Simulation summary

According to r²SCAN+U+rVV10, CuK2Br2Cl2 (Fmmm) has a field gradient Vzz (Cl) of 12.6 ×10²¹ V/m², a field gradient's asymmetry (Cl) of 0.36, a quadrupole coupling size (Cl) of 24.8 MHz and a highest NQR line (Cl) of 12.7 MHz.
According to r²SCAN+rVV10, AuRbCl4 (C2/c) has a mean electron mass of 5.80 m_e.
According to r²SCAN+rVV10, Mo2RbO2F9 (P2/c) has a hole mass (at 19° from the normal to the ab plane) of 15 m_e, a hole mass (at 19° from a) of 35 m_e and a hole mass (along b) of 36 m_e.
At the r²SCAN+U level, MnTi(SO4)3 (R3c) shows a log moment slope with log volume of -0.02 and a hydrostatic bulk modulus of 45.6 GPa.
According to r²SCAN, GaPd3Y3 (C2/m) has a colour CIELAB (L*) of 77, a colour CIELAB (a*) of 2, a colour CIELAB (b*) of 10 and a colour CIELAB (C*) of 10.
At the r²SCAN level, Al4Au3PdSr2 (P-4m2) shows a field gradient Vzz (Sr) of 1.52 ×10²¹ V/m², a field gradient's asymmetry (Sr) of 0.55, a quadrupole coupling size (Sr) of 11.2 MHz, a highest NQR line (Sr) of 1.82 MHz, a field gradient Vzz (Pd) of 7.83 ×10²¹ V/m² and a field gradient's asymmetry (Pd) of 0.00.
According to r²SCAN+rVV10, Np3LiRb4S8 (R-3m) has a site moments (Np) of 3.20 μB.
At the r²SCAN level, Sn2CrHf6 (P-62m) shows a sizes of spin moments (with spin-orbit coupling, Cr) of 2.37 μB.